First-principles data

1. Heusler TiCo2Al in Fm-3m, +2% uniaxial strain along [001]: r2SCAN net magnetic moment μ 0.2 μB per atom; vs experimental value: unstrained TiCo2Al (L2_1 Heusler, Fm-3m): saturation moment per atom = 0.185 μB
2. TiNb2TaC4 in P2/m: r2SCAN unit-cell edge length a 5.439 Å, length of lattice vector b 3.142 Å, c 5.449 Å, volumetric mass density 8.755 g/cm3, average nearest-neighbor distance 2.212 Å, lattice angle β of the conventional cell 109.5 deg
3. Cd3Mg3SSe5 in Cm: TM (remark: doubtful: it includes the strain energy of another functional's geometry) E_form -0.9 eV atom⁻¹
4. AgSnSb in F-43m: PET-OMAD-S (machine-learned potential) E_form 0.1 eV atom⁻¹
5. ordered Ta1.5Nb0.5O5 in P1, -1.5% strain applied along the [100] axis: mTASK calculated bandgap 4.1 eV
6. Fe9Co2Pd in P4/mmm: PBEsol elastic stiffness coefficient c13 179.4 GPa, elastic stiffness coefficient c33 279.7 GPa, elastic stiffness coefficient c44 133.1 GPa, maximum site-projected spin moment 2.711 Bohr magnetons, ν_H 0.310, longitudinal acoustic velocity (polycrystalline average) 6.062 km s⁻¹
7. Fe6Si in R-3m, P = 7.5 GPa: PBEsol volume per atom 10 Å3/atom
8. Ni5SnAs2 in Immm: PBEsol incompressibility 169 GPa
9. ordered GaSe0.5S0.5 in Cm: LDA calculated lowest direct bandgap 1.585 eV
10. Y2Co5As2 in P4/mmm, on the lattice of Y2Co5P2: LDA net magnetic moment μ 0.0 μB per atom
11. Ba3TiO5 in P-43m: G0W0+BSE refractive index n at 589 nm with electron-hole interaction 1.966
12. LuCrRh6 in P4/mmm: r2SCAN elastic stiffness coefficient c33 339.0 GPa, elastic stiffness coefficient c44 138.8 GPa, ν_H 0.271, longitudinal acoustic velocity (polycrystalline average) 5.658 km s⁻¹, polycrystalline transverse sound velocity 3.170 km s⁻¹, Debye temperature derived from elastic moduli 431.7 K